First-principles data

strontium yttrium fluoride (SrY2F8) [No. 12] by DFT (PBEsol) -> electron effective mass 0.86 mₑ
K2Li4AsSb [No. 25] by TASK -> electron effective mass 0.39 mₑ
yttrium niobium selenide (YNbSe4) [No. 88] by TM -> electron effective mass 1.10 mₑ
strontium magnesium oxide (SrMg4O5) [No. 12] by r2SCAN meta-GGA -> electron effective mass 0.39 mₑ
NaIrSSe [No. 160] by MS-PBEl (remark: doubtful) -> electron effective mass 0.30 mₑ
Al2IClBr4 [P1] by optB88-vdW -> electron effective mass 0.87 mₑ
NaSbTe2 [No. 160] by r2SCAN meta-GGA -> electron effective mass 0.16 mₑ
Cs2MgI3Cl [No. 71] by HSE06 hybrid DFT -> electron effective mass 0.41 mₑ